Calculated properties

Formula; Symmetry; System; Functional; Remark; Result
ScAl7N8; Pm; -; r2SCAN; -; formation energy -1.60 eV/atom
C2MoTi; No. 14; -; r2SCAN; -; net magnetic moment 0.00 μB/atom
GeS2Sn; No. 11; -; r2SCAN+rVV10; -; formation energy -0.39 eV/atom
MoO4Ta; No. 109; -; r2SCAN+U; -; "density 7.85 g/cm³; energy above competing phases 11 meV/atom"
YTcRu; Amm2; -; r2SCAN; -; formation energy -0.28 eV/atom
GeRu2Zr; No. 225; temperature: 300; Boltzmann equation in r2SCAN; -; "mean lattice thermal conductivity in r2SCAN at 300 K 18.6 W/(m K); lattice thermal conductivity in its worst direction at 300 K by the Boltzmann equation in r2SCAN 18.56 W/(m K); ratio of the best direction's lattice thermal conductivity to the worst's at 300 K by the Boltzmann equation in r2SCAN 1.00; mean width of the phonons, as a share of their frequency, at 300 K by the Boltzmann equation in r2SCAN 0.37 %; share of the lattice thermal conductivity that is tunnelling between modes at 300 K by the Boltzmann equation in r2SCAN 0.82 %"
B2CdO6Pb; No. 148; bands: hse06, direction: fastest, kelvin: 300, field: 100, length: 50, deformation: 0.5; ensemble Monte Carlo (on r2SCAN's valleys corrected by HSE06, with an input set by hand); with an input chosen by hand, still rising where the simulation ends; maximum drift velocity of electrons 1.80 10⁷ cm/s
Ca3CoHf5O28Ti6Y; No. 1; -; r2SCAN+rVV10; -; net magnetic moment 0.00 μB/atom